Calculated properties

| formula | space group | case | theory | result | measured |
|---|---|---|---|---|---|
| WZ aluminum arsenide | - | +3% biaxial strain in (0001), no Poisson relaxation | DFT (PBE) | min. optical phonon freq. at Γ (imag. as negative) 73.36 cm^-1 | - |
| ottemannite Sn2S3 | Pnma | - | rVV10 | min. optical phonon freq. at Γ (imag. as negative) 29.85 cm^-1 | - |
| VF2 (vanadium(II) fluoride) | P4_2/mnm | (001) in-plane biaxial strain of -1% | MACE-MPA-0 (machine-learned potential) | min. optical phonon freq. at Γ (imag. as negative) 54.90 cm^-1 | - |
| Sb2S3 (antimony sulfide) | Pnma | +1.5% uniaxial strain parallel to [010] | PBE+D3(BJ) | min. optical phonon freq. at Γ (imag. as negative) 23.49 cm^-1 | - |
| SiS2-type beryllium bromide | - | +3% uniaxial strain parallel to [001] | PBE+D3(BJ) | min. optical phonon freq. at Γ (imag. as negative) 50.41 cm^-1; relative permittivity ε_r (electronic contribution, averaged over directions) 3.090; long-wavelength index of refraction (isotropic average) 1.758 | - |
| Cu2AuBi | F-43m | - | PET-MAD-S 1.6 (machine-learned potential) | min. optical phonon freq. at Γ (imag. as negative) 47.12 cm^-1 | - |
| pyrargyrite (silver thioantimonite) | - | - | DFT (PBE) | min. optical phonon freq. at Γ (imag. as negative) 14.61 cm^-1; relative permittivity ε_r (electronic contribution, averaged over directions) 8.630; long-wavelength index of refraction (isotropic average) 2.938 | refractive index = 3.1 (pyrargyrite, at 589 nm) |
| HgZnSTe | R3m | - | DFT (PBE) | min. optical phonon freq. at Γ (imag. as negative) 31.81 cm^-1 | - |
| Y2ScAlO6 | P-6m2 | +1% biaxial strain in the (0001) plane | DFT (PBEsol) | min. optical phonon freq. at Γ (imag. as negative) 102.8 cm^-1 | - |
| Nb3Co3SnGeSi2 | Pm | - | PET-OMat-S (machine-learned potential) | min. optical phonon freq. at Γ (imag. as negative) 85.75 cm^-1 | - |
| α-tantalum hemicarbide | - | (0001) in-plane biaxial strain of +1.2% | DFT-LDA | min. optical phonon freq. at Γ (imag. as negative) 129.6 cm^-1 | - |
| ordered CuSe0.5Te0.5 | P-6m2 | -0.8% uniaxial strain parallel to [0001] | DFT (PBEsol) | min. optical phonon freq. at Γ (imag. as negative) 87.38 cm^-1 | - |
| orthorhombic lithium magnesium nitride | - | - | PET-OMAD-S (machine-learned potential) | min. optical phonon freq. at Γ (imag. as negative) 153.0 cm^-1 | - |
| In2BSb3 | Imm2 | - | PET-OMat-S (machine-learned potential) | min. optical phonon freq. at Γ (imag. as negative) 41.27 cm^-1 | - |
| GaSe (gallium selenide) | - | 2D form | PET-MAD-S 1.6 (machine-learned potential) | min. optical phonon freq. at Γ (imag. as negative) 54.07 cm^-1 | - |
| B2NP | P3m1 | - | DFT (PBEsol) | min. optical phonon freq. at Γ (imag. as negative) 266.1 cm^-1 | - |